DFT results

## GaSb (F-43m) with a substitutional zinc concentration of 1.1×10²¹ cm⁻³ (6.25% of the gallium sublattice), neutral dopants in a periodic supercell, lattice constants fixed at the undoped r2SCAN+rVV10 values, without SOC
TASK on r2SCAN geometries results
remark: not checked against measurements
Fermi level below the valence band edge: 0.400 eV
Fermi level below the conduction band edge: 1.306 eV

## InAlP2 in space group P-4m2 doped to 3.4×10²⁰ cm⁻³ with C on the P sublattice (1.56% of sites), neutral dopants arranged periodically in an ordered alloy, fixed undoped r2SCAN cell, without spin-orbit interaction
LAK on r2SCAN geometries results
remark: not checked against measurements
Fermi level below the valence band edge (undoped host with as many holes in rigid bands): 0.142 eV
density of states at the Fermi level (undoped host with as many holes in rigid bands): 4.5e+21 per eV per cm³

## CdTe:Sb (F-43m, N_Sb = 4.5×10²⁰ cm⁻³, 3.12% of Te sites), neutral dopants in a periodic supercell, lattice constants fixed at the undoped r2SCAN+rVV10 values, without SOC
TASK on r2SCAN geometries results
remark: not checked against measurements
Fermi level below the valence band edge (undoped host with as many holes in rigid bands): 0.127 eV
density of states at the Fermi level (undoped host with as many holes in rigid bands): 5.4e+21 per eV per cm³

## Ge (Fd-3m) with Zn on 1.56% of the Ge sites (6.8×10²⁰ cm⁻³), periodic array of neutral dopants, at the undoped r2SCAN lattice, no spin-orbit coupling, conduction band edge taken at L
TASK on r2SCAN geometries results
remark: not checked against measurements; the Fermi level is uncertain
Fermi level below the valence band edge: 0.496 eV
Fermi level below the conduction band edge: 1.160 eV